Simulation summary

compound & symmetry & case & theory & minimum optical phonon frequency ω_min at the Γ point (imaginary modes negative) [cm^-1] \\
\hline
WMo2O8 & P-3m1 & +3% biaxial strain in the (0001) plane, other dimensions held & rVV10 & 82.54 \\